DFT results

At the MS-B86bl level, a neutral Ni vacancy (5-fold site) in Ni5Ge3 in P63/mcm (32-atom cell, Ni-rich) (remark: doubtful: it includes the strain energy of another functional's geometry) shows a defect formation energy of 0.41 eV.

At the mBEEF level, a bismuth-on-antimony substitution (Bi_Sb) (site 3 of 3) in In6P2AsSb3 in Pm, monoclinic (on 1 of 6 sublattice sites) shows an energy of substitution of 0.38 eV.

According to GGA-PBEsol, the (100) surface of FeIr8 in I4/mmm (8.1 Å film) has an electronic DOS in a window of about ±0.2 eV centered on the Fermi energy of 1.184 states/eV per atom, a spin polarization near the Fermi level of -1.29 % and a largest local magnetic moment (spin contribution) of 2.279 Bohr magnetons.

At the r²SCAN+SOC level, a neutral Ir vacancy in VWIr2 in P4/mmm (32-atom cell, from the pure elements) shows a defect formation energy of 3.58 eV.

At the r²SCAN level, a neutral aluminum vacancy (V_Al) in TiAlN2 in I-42d, tetragonal (supercell of 32 atoms) shows an electronic DOS in a window of about ±0.4 eV centered on the Fermi energy of 0.424 states/eV per atom.

At the r²SCAN level, MgRuIrSn in F-43m shows an electronic DOS in a window of about ±0.4 eV centered on the Fermi energy of 0.393 states/eV per atom.

According to HSE, a neutral O vacancy in TlSbTeO6 in P312 (27-atom cell) has a theoretical largest energy gap near the Fermi level of 3.044 eV and a theoretical HOMO-LUMO gap of 3.044 eV.

At the r²SCAN+D3(BJ) level, a freestanding sheet of Ga2SeS in Imm2, orthorhombic (1-layer) (remark: doubtful) shows an average electron effective mass of 0.46 m₀.

According to mBEEF, the (11-20) surface of YHfP2 in R-3m (3.8 Å film) has a theoretical bandgap energy of 0.00 eV.

At the GGA-PBEsol level, a rhodium-on-zinc substitution (Rh_Zn) in ZnTe in F-43m, cubic (on 1 of 16 sublattice sites) (remark: doubtful: the moment doesn't fit the electron count, so bands are partly filled on this k-mesh) shows a cell spin magnetic moment of 0.750 Bohr magnetons and a largest local magnetic moment (spin contribution) of 0.384 Bohr magnetons.

According to r²SCAN, wurtzite-derived CdGeN2 (010) (3.4 Å thin film) has an ionisation energy of 5.75 eV.

According to r²SCAN+rVV10, Ni2Si (010) in Pmmn, orthorhombic (5.6 Å thin film) has a surface energy per unit area of 2.36 J m⁻².

At the revTPSS level, a neutral iridium vacancy (V_Ir) (next to 12 Ir) in Ir7Al in Fm-3m, cubic (supercell of 32 atoms) shows an electronic DOS in a window of about ±0.4 eV centered on the Fermi energy of 0.772 states/eV per atom.

At the r²SCAN level, Mg4Cu5Zn in P4/mmm, tetragonal shows a unit-cell edge length a of 3.090 Å and a c-axis length of 15.27 Å.

At the r²SCAN level, a neutral tin vacancy (V_Sn) in CaLa2CSn in P4/mmm, tetragonal (30-atom host supercell, chemical potentials taken from the elemental phases) shows a defect formation energy of 3.74 eV.

According to HSE06+D3(BJ), a neutral selenium antisite on the tellurium site (Se_Te) in HfTiSe2Te2 in P-3m1, trigonal (supercell of 54 atoms) has an electronic DOS in a window of about ±0.4 eV centered on the Fermi energy of 0.304 states/eV per atom.